Simulation summary

1. CsCuPdF5 (Imma, no. 74): r²SCAN+U main component Vzz of the EFG tensor at Cs 10.5 ×10²¹ V/m², EFG asymmetry parameter η at the Cs site 0.24, magnitude of e²qQ/h at the Cs site 0.871 MHz, highest NQR transition frequency for Cs 0.186 MHz, main component Vzz of the EFG tensor at Cu 30.7 ×10²¹ V/m², EFG asymmetry parameter η at the Cu site 0.02
2. LaGeSe3 (P21/c, no. 14): r²SCAN+rVV10 main component Vzz of the EFG tensor at La -6.42 ×10²¹ V/m², EFG asymmetry parameter η at the La site 0.56, magnitude of e²qQ/h at the La site 32.0 MHz, highest NQR transition frequency for La 6.63 MHz, main component Vzz of the EFG tensor at Ge -5.96 ×10²¹ V/m², EFG asymmetry parameter η at the Ge site 0.51